FrMo3O8 in No. 164 by r2SCAN+U => ΔHf -2.07 eV/atom
Zr2Ni9Sb in No. 123 by DFT (r2SCAN) => Zr 4d PDOS at EF (states/eV/Zr atom) 0.18, Ni 3d PDOS at EF (states/eV/Ni atom) 0.33, Sb 5s PDOS at EF (states/eV/Sb atom) 0.016, Sb 5p PDOS at EF (states/eV/Sb atom) 0.67
ZnP3 in No. 59 by DFT (r2SCAN) => real part of the dielectric constant at a wavelength of 633 nm 7.4, ε″(633 nm) 1.7
Sc2Ag12Al7 in No. 147 by DFT (r2SCAN) => ħω_p 3.41 eV, rms Fermi velocity ⟨v_F²⟩^(1/2) 4.67 ×10⁵ m/s, ρ·λ 21.0 ×10⁻¹⁶ Ω m², plasma frequency along the direction where it is lowest 3.25 eV, largest principal plasma frequency 3.69 eV, ρλ product along the best axis 18.0 ×10⁻¹⁶ Ω m²
Cu2HgGeTe2Se2 in No. 5 by r2SCAN+rVV10 => elastic constant C44 31.8 GPa, elastic constant C55 20.2 GPa, elastic constant C66 32.9 GPa, elastic constant C15 -10.8 GPa, elastic constant C25 0.7 GPa, elastic constant C35 7.3 GPa
C4H7ClN2Na2O4S in No. 74 by r2SCAN+rVV10 => E_above_hull 73 meV atom⁻¹, cohesive energy (E_coh) 4.44 eV/atom, volumetric mass density 1.85 g/cm³
NiInZrTe3 in No. 11 by r2SCAN+rVV10 => CIE 1976 lightness 71, colour parameter a* -1, b* (CIELAB color) -1, metric chroma C*ab 1
Sr3NI3 in No. 12 by r2SCAN+rVV10 => calculated smallest direct gap including spin–orbit coupling (SOC) 2.14 eV